With r2SCAN+rVV10, we obtain for tetragonal Ga2BiP [I-42d, #122] an average atomic basin volume of gallium from Bader analysis of 18.3 Å3, an average atomic basin volume of bismuth from Bader analysis of 36.6 Å3 and an average atomic basin volume of phosphorus from Bader analysis of 26.8 Å3. Calculations on triclinic Gd2(C2O4)(HPO3)2·4H2O [P-1, #2] with DFT-r2SCAN yield an average atomic basin volume of gadolinium from Bader analysis of 14.0 Å3, an average atomic basin volume of hydrogen from Bader analysis of 3.5 Å3, an average atomic basin volume of carbon from Bader analysis of 4.8 Å3, an average atomic basin volume of phosphorus from Bader analysis of 3.7 Å3 and an average atomic basin volume of oxygen from Bader analysis of 16.7 Å3.